{"formula": "Bi2V3(PO4)6", "sg": "P1", "xc": "r²SCAN+U", "electron m* at 24° relative to the a–b plane normal [mₑ]": 21, "electron effective mass m_e* at 25° from a [mₑ]": 44}
{"formula": "BaMgGeS4", "sg": "P21/m, no. 11", "xc": "r²SCAN+rVV10", "effective mass of electrons along the crystallographic b axis [mₑ]": 0.59, "effective mass of electrons in the [101] direction [mₑ]": 0.63, "electron effective mass at 18° from [10−1] [mₑ]": 2.4}
{"formula": "NaLuS2", "sg": "R-3m, no. 166", "xc": "r²SCAN", "in-plane electron effective mass m*_ab [mₑ]": 0.46, "c-axis electron effective mass [mₑ]": 0.75}
{"formula": "Rb3NaPa2Te6", "sg": "C2/m, no. 12", "xc": "r²SCAN+rVV10", "electron m* (∥ a) [mₑ]": 15, "effective mass of electrons along the ab-plane normal [mₑ]": 21, "effective mass of electrons along the crystallographic b axis [mₑ]": 22}
{"formula": "Rb3AgSe2", "sg": "R-3c, no. 167", "xc": "r²SCAN+rVV10", "in-plane electron effective mass m*_ab [mₑ]": 0.49, "c-axis electron effective mass [mₑ]": 0.25}
{"formula": "Mg2(PO4)(OH)·3H2O", "sg": "P21/c, no. 14", "xc": "r²SCAN", "effective mass of electrons along the crystallographic b axis [mₑ]": 0.48, "electron effective mass at 10° from [10−1] [mₑ]": 0.49, "electron effective mass m* along a direction tilted 31° from the reciprocal axis a* [mₑ]": 0.50}
{"formula": "Ac2HfO2N2", "sg": "I4/mmm, no. 139", "xc": "r²SCAN", "in-plane electron effective mass m*_ab [mₑ]": 0.47, "c-axis electron effective mass [mₑ]": 0.52}
{"formula": "FrRbAs3", "sg": "Fmmm, no. 69", "xc": "r²SCAN+rVV10", "c-axis electron effective mass [mₑ]": 0.50, "electron m* (∥ a) [mₑ]": 0.52, "effective mass of electrons along the crystallographic b axis [mₑ]": 0.74}
{"formula": "CaTiN2", "sg": "Pmmn, no. 59", "xc": "r²SCAN", "electron m* (∥ a) [mₑ]": 0.22, "effective mass of electrons along the crystallographic b axis [mₑ]": 0.28}
{"formula": "Ca2AlRuO6", "sg": "C2/m, no. 12", "xc": "r²SCAN", "electron effective mass at 4° from [10−1] [mₑ]": 7.4, "effective mass of electrons along the crystallographic b axis [mₑ]": 13, "electron m* at 24° relative to the a–b plane normal [mₑ]": 20}
{"formula": "Cd3Ga2Te6", "sg": "C2, no. 5", "xc": "r²SCAN+rVV10", "effective mass of electrons along the crystallographic b axis [mₑ]": 0.14, "c-axis electron effective mass [mₑ]": 0.14, "electron effective mass m* parallel to the reciprocal axis a* [mₑ]": 0.17}
{"formula": "Ca6PN2I3", "sg": "C2/m, no. 12", "xc": "r²SCAN+rVV10", "electron effective mass m_e* at 18° from a [mₑ]": 0.55, "electron m* at 18° relative to the a–b plane normal [mₑ]": 0.63, "effective mass of electrons along the crystallographic b axis [mₑ]": 0.64}
{"formula": "CsLi2TlBr6", "sg": "P1", "xc": "r²SCAN+rVV10", "electron effective mass at 18° from [110] [mₑ]": 0.43, "electron effective mass along a direction 2° from [001] [mₑ]": 0.72, "electron effective mass at 8° from [1−10] [mₑ]": 4.4}
{"formula": "Rb2AcPuTe4", "sg": "P2/m", "xc": "r²SCAN+rVV10", "electron effective mass at 2° from [101] [mₑ]": 18}
{"formula": "Tl3La2NdTe6", "sg": "C2/m, no. 12", "xc": "r²SCAN+rVV10", "electron m* (∥ a) [mₑ]": 0.51, "effective mass of electrons along the crystallographic b axis [mₑ]": 0.56, "effective mass of electrons along the ab-plane normal [mₑ]": 2.1}
{"formula": "BaC2O4", "sg": "P-1, no. 2", "xc": "r²SCAN", "electron effective mass at 28° from [10−1] [mₑ]": 2.1, "electron effective mass at 11° from [111] [mₑ]": 3.6, "m_e* at 16° from the (010) plane normal [mₑ]": 21}